First-principles data

With r²SCAN+U and HSE06, we obtain for Mg2FeRuO6 (space group R3) a highest polar longitudinal frequency of 755 cm-1.
With r²SCAN+U, we obtain for YCrIrO6 (space group P-31c) a rms displacement along one axis at 298 K (Y) of 0.074 Å, a rms displacement along one axis at 298 K (Cr) of 0.065 Å, a rms displacement along one axis at 298 K (Ir) of 0.058 Å and a rms displacement along one axis at 298 K (O) of 0.080 Å.